## vitreous As2Se3, reaction As-As + H2O → As-OH + H-As of one molecule with one As-As bond, lowest found in a search over such bonds
r2SCAN+rVV10 results
remark: barely checked against measurements; a learned potential made the glass; probably about 0.2 eV too low, to judge by coupled cluster on molecules; a higher saddle may lie on the way
energy of the activated complex relative to the free gas and the bare glass: 0.87 eV

## bare W(110), reaction Hf(NMe2)4 → C8H23HfN4* + H* (by C-H scission; Hf(NMe2)4 = tetrakis(dimethylamido)hafnium) at a full inhibitor layer of iodoethane (bound by EtI → C2H4* + I* + ½ H2; 2.7 per nm²), 1.48 nm² cell
rev-vdW-DF2//r2SCAN+rVV10 results
remark: not checked against measurements; the inhibitors move aside, over an unknown barrier
apparent activation energy relative to the separated reactants: 0.60 eV
energy barrier with respect to the adsorbed state: 1.27 eV
ΔETS = ETS(with inhibitor) − ETS(without inhibitor), best site on each surface: 3.64 eV
adsorbed-product state energy with respect to the isolated reactants: 0.06 eV

## amorphous Al2O3 with 7.2 OH per nm², reaction O-H* + acetone → O-(acetone·H)*, 1.11 nm² cell
rev-vdW-DF2//r2SCAN+rVV10 results
remark: r2SCAN+rVV10 missed its lab check on barriers; one patch of a glass that a learned potential made; the slab has a lower form
apparent activation energy relative to the separated reactants: 0.07 eV

## bare (100) face of TiN, reaction [C4H10O3Si]H* + MoO2Cl2 → [C4H10O3Si]MoOCl2(OH)* at a full inhibitor layer of butyltrihydroxysilane (bound by Si(nBu)(OH)3 → SiC4H11O3* + ½ H2; 5.6 per nm²), 1.78 nm² cell
r2SCAN+rVV10 results
remark: not checked against measurements; a higher saddle may lie on the way
apparent activation energy relative to the separated reactants: 1.75 eV
energy barrier with respect to the adsorbed state: 2.15 eV

## amorphous HfO2 slab with a coverage of 6.7 OH nm⁻², holding the Ru(dmbd)(CO)2 fragment left when Ru(dmbd)(CO)3 loses CO, reaction Ru(dmbd)(CO)2* + H2 → Ru(dmbd)(CO)2(H2) (which leaves the surface), 1.19 nm² cell
rev-vdW-DF2//r2SCAN+rVV10 results
remark: not checked against measurements; a lower path may exist; one patch of a glass that a learned potential made; the precursor's own reaction is doubtful; the reference surface relaxed to a lower form; the saddle may be that of another motion
apparent activation energy relative to the separated reactants: 0.56 eV

## low-density SiO2 glass, reaction Si-O + HF → Si-F + H-O of one molecule with one Si-O bond, at one 1.61 Å bond picked as typical, with the attacked Si bonded to 4 O, and the leaving O to 2 Si at an angle of 146° to the bond
rev-vdW-DF2 on r2SCAN+rVV10 geometries results
remark: barely checked against measurements; the glass is a bond-switching model; probably about 0.2 eV too low, to judge by coupled cluster on molecules; the attacked bond doesn't fully break
energy of the activated complex relative to the free gas and the bare glass: 1.00 eV
barrier height from the molecule's lowest-energy configuration adjacent to the bond: 1.33 eV

## a-Si3N4 with an areal density of 4.3 per nm² for NH2 and 4.3 per nm² for NH, reaction N-H* + MoOF4 → N-MoOF3* + HF at a full inhibitor layer of acetic acid (bound by AcOH + NH2* → C2H3O2* + NH3; 4.3 per nm²), 1.16 nm² cell
rev-vdW-DF2//r2SCAN+rVV10 results
remark: not checked against measurements; a structure isn't fully relaxed; from a constrained structure, not a true saddle; its edge-sharing tetrahedra may be unusually reactive; one patch of a glass that a learned potential made; the slab has a lower form
apparent activation energy relative to the separated reactants: 0.28 eV
energy barrier with respect to the adsorbed state: 1.35 eV
ΔETS = ETS(with inhibitor) − ETS(without inhibitor), best site on each surface: 0.87 eV

## a-WO3 with 4.1 OH/nm² (W native oxide model), reaction O-H* + HfCl4 → O-HfCl3* + HCl at a full inhibitor layer of (dimethylamino)trimethylsilane (bound by SiMe3(NMe2) + H* → SiC3H9* + C2H7N; 2.7 per nm²), 1.46 nm² cell
HSE06-D3(BJ)//r2SCAN+rVV10 results
remark: not checked against measurements; from a constrained structure, not a true saddle; one patch of a glass that a learned potential made; the true top may be higher
apparent activation energy relative to the separated reactants: 1.39 eV
energy barrier with respect to the adsorbed state: 1.95 eV
ΔETS = ETS(with inhibitor) − ETS(without inhibitor), best site on each surface: 2.26 eV

## amorphous Ta2O5 with 4.7 OH/nm², reaction O-H* + HfCl4 → O-HfCl3* + HCl at a full inhibitor layer of acetylacetone (enol) (bound by Hacac + OH* → C5H7O2* + H2O; 3.1 per nm²), 1.27 nm² cell
optB88-vdW//r2SCAN+rVV10 results
remark: not checked against measurements; one patch of a glass that a learned potential made; the slab has a lower form
apparent activation energy relative to the separated reactants: -1.11 eV
energy barrier with respect to the adsorbed state: 0.67 eV
ΔETS = ETS(with inhibitor) − ETS(without inhibitor), best site on each surface: 0.22 eV
adsorbed-product state energy with respect to the isolated reactants: -1.80 eV
net reaction energy with reactants and products at infinite separation: -1.38 eV

## Si27C18O45H54 model of organosilicate glass (SiCOH) with a methyl-to-silicon ratio of 2:3, reaction Si-O + CH3OH → Si-OCH3 + H-O of one molecule with one Si-O bond, at one 1.63 Å bond picked for a low transition state, with the attacked Si bonded to 4 O, and the leaving O to 2 Si at an angle of 134° to the bond
rev-vdW-DF2 on r2SCAN+rVV10 geometries results
remark: barely checked against measurements; the glass is a bond-switching model; probably about 0.2 eV too low, to judge by coupled cluster on molecules
energy of the activated complex relative to the free gas and the bare glass: 0.77 eV
barrier height from the molecule's lowest-energy configuration adjacent to the bond: 1.24 eV

## bare Cu(111) slab, reaction RuO4 → RuO3* + O* at a full inhibitor layer of 3-hexyne (bound by hexyne → C6H9* + ½ H2; 2.7 per nm²), less one molecule per cell,, 1.48 nm² cell
optB88-vdW//r2SCAN+rVV10 results
remark: not checked against measurements
apparent activation energy relative to the separated reactants: -2.54 eV
energy barrier with respect to the adsorbed state: 0.10 eV
ΔETS = ETS(with inhibitor) − ETS(without inhibitor), best site on each surface: -0.64 eV
adsorbed-product state energy with respect to the isolated reactants: -2.69 eV

## bare Ru(0001) slab, reaction Ru(tmm)(CO)3 → Ru(tmm)(CO)2* + CO* (Ru(tmm)(CO)3 = tricarbonyl(trimethylenemethane)ruthenium) at a full inhibitor layer of CF3COOH (bound by CF3COOH → C2O2F3* + ½ H2; 6.3 per nm²), 1.57 nm² cell
optB88-vdW//r2SCAN+rVV10 results
remark: not checked against measurements; a structure isn't fully relaxed; a surface atom is drawn up, over an unknown barrier; its electronic state is in doubt; other bonds change too; the inhibitors move aside, over an unknown barrier; the top may be a constrained point on the way into the layer
apparent activation energy relative to the separated reactants: 5.34 eV
ΔETS = ETS(with inhibitor) − ETS(without inhibitor), best site on each surface: 8.49 eV